NdB₆ (Pm3̄m) / DFT (r2SCAN) / neodymium 5d occupation number per atom: 1.7 / barycentre of the filled part of the Nd 5d band referenced to the Fermi energy: -4.68 eV / boron 2p occupation number per atom: 2.5 / barycentre of the filled part of the B 2p band referenced to the Fermi energy: -6.08 eV